{"formula": "monoclinic ordered PbSe0.75Te0.25(1 0 0)", "sg": "C2/m", "case": "film thickness 14.3 Å", "xc": "revPBE", "remark": "doubtful: the cells may differ in a second way, such as a distortion that only some of them made, so their differences needn't come from the stated change", "ionization potential [eV]": 5.1}
{"formula": "tetragonal Fe2NiRu(1 1 0)", "sg": "P4/mmm", "case": "film thickness 8.4 Å", "xc": "r²SCAN", "remark": "doubtful: the cells may differ in a second way, such as a distortion that only some of them made, so their differences needn't come from the stated change", "work function [eV]": 4.7}
{"formula": "Ti3MoSi2C6", "sg": "C2", "case": "(100) surface, 4.8 Å film", "xc": "r2SCAN+D3(BJ)-ATM", "density of states within about 0.2 eV of the Fermi level [states/eV per atom]": 0.268}
{"formula": "ordered In0.5Ga0.5Te", "case": "free-standing 2D crystal", "xc": "GGA-PBE", "remark": "doubtful", "electron affinity [eV]": 3.8}
{"formula": "monoclinic Ga2Ni3Sb2", "sg": "C2/m", "xc": "GGA-PBE", "volume [Å³/atom]": 17}
{"formula": "Li4MoCrO8", "sg": "Amm2", "case": "Mg substituting for Li (site 1 of 3), 1 in 8", "xc": "vdW-DF", "net spin moment of the cell [μB]": 1, "largest spin moment on one atom [μB]": 0.742}
{"formula": "rhombohedral Bi2HfNi2Sr", "sg": "R3m", "case": "Al incorporated on the Ni sublattice (4-fold site), dopant: Al, 25%", "xc": "GGA-PBEsol", "density of states within about 0.4 eV of the Fermi level [states/eV per atom]": 0.384}
{"formula": "Pt2CuAl", "sg": "P4/mmm", "case": "In substituting for Al, 1 in 8", "xc": "LDA", "lattice constant a [Å]": 3.926, "lattice constant c [Å]": 3.496, "mean distance from the doped site to its 12 nearest neighbours [Å]": 2.727, "change in volume per atom [%]": 1.452}
{"formula": "Al2Cu", "case": "(100)-oriented slab, ca. 13 Å thick, outermost copper exchanged for iridium", "xc": "r²SCAN", "remark": "doubtful", "work function [eV]": 4.4}
{"formula": "tetragonal HfO4Si(1 1 0)", "sg": "I41/amd", "case": "film thickness 11.6 Å", "xc": "GGA-PBEsol", "surface energy [J/m2]": 1.4}
{"formula": "AsPTe3", "case": "neutral antisite Te on the P sublattice in a sheet, supercell size: 30 atoms", "xc": "GGA-PBE", "height between the outermost atoms [Å]": 6.245, "mean outward shift of the defect site's first shell of neighbours [Å]": 0.225, "largest shift of a host atom [Å]": 0.301}
{"formula": "trigonal AlScSe3", "sg": "P3m1", "case": "free-standing 2D crystal, 1 layer thick", "xc": "r2SCAN+D3(BJ)", "remark": "doubtful", "ionization potential [eV]": 4.6}